PNO (space group Cc)
functional: HSE06
average volume per atom: 12.8 Å3/atom

Mo2Ni (space group I4/mcm), +1.6% biaxial strain in the (001) plane
functional: LDA+SOC
computed band gap: 0.00 eV

Pd₂CuIn (space group P4/mmm, #123), +2% biaxial strain in the (110) plane, other dimensions held
functional: r2SCAN
remark: doubtful
⟨v_F⟩: 5.920 10⁵ m/s
total energy per atom referenced to zero strain: 12.29 meV atom⁻¹

γ-MnS (space group P6₃mc, #186), at 3 GPa
functional: PBEsol
remark: not the ground state
cell length a: 3.840 Å
unit-cell parameter c: 6.222 Å
density ρ: 3.637 g/cm³
mean distance to the closest neighbouring atom: 2.343 Å
shortest bond length from Mn to its first coordination sphere: 2.343 Å
maximum distance from Mn to its first-shell neighbors: 2.352 Å
experimental value: MnS (wurtzite, P63mc) at ambient pressure: a = 3.985, c = 6.45 Å (298 K), density 3.248 g/cm³

InCuAl₂O₄ (space group P6̄m2, #187), -2.25% uniaxial strain along [11-20]
functional: PBEsol
remark: without LO-TO splitting
highest Γ-point phonon frequency: 791 cm-1

In₂NSb (space group R3m, #160), +4.5% shear strain between [0001] and [11-20]
functional: PBEsol
density of states within about 0.2 eV of the Fermi energy: 0.383 states/eV per atom
⟨v_F⟩: 4.910 10⁵ m/s
total energy per atom referenced to zero strain: 1.076 meV atom⁻¹
shear stress: 0.324 GPa

CsIBr (space group Cm, #8), Cm order with 25% unlike pairs
functional: PBEsol
ΔE relative to the Cm ordered structure (100% unlike pairs): 10.46 meV atom⁻¹

ZrAu6Al (space group P4/mmm)
functional: HSE06
computed band gap: 0.00 eV

BeCd₅S₂Te₄ (space group P3m1, #156)
functional: PBEsol
average volume per atom: 28.9 Å3/atom

CaPd₃Si₂ (space group P6/mmm, #191)
functional: LDA
remark: doubtful: it includes the strain energy of another functional's geometry
formation energy from the elements: -0.79 eV/atom

Rb₂VBr₅ (space group I4mm, #107)
functional: PET-OMat-S (machine-learned potential)
average volume per atom: 38.6 Å3/atom

YLu₂Cu₃ (space group P4/mmm, #123)
functional: SevenNet-l3i5 (machine-learned potential)
average volume per atom: 19.9 Å3/atom

wurtzite MgTe
functional: PBEsol
orientationally averaged effective hole mass (harmonic average): 0.443 m_e

NiAg₃InBi (space group P3m1, #156)
functional: PBEsol+DMFT
max. long-lived d moment (PM state): 0.085 μB
largest instantaneous d-electron local moment: 0.946 μB
mass enhancement factor: 1.199

Na2HgSnS2Te2 (space group Fmm2)
functional: PET-MAD-S 1.6 (machine-learned potential)
average volume per atom: 32.4 Å3/atom

B2 NiAl (space group Pm3̄m, #221)
functional: OFR2
density of states within about 0.2 eV of the Fermi energy: 0.420 states/eV per atom
⟨v_F⟩: 7.212 10⁵ m/s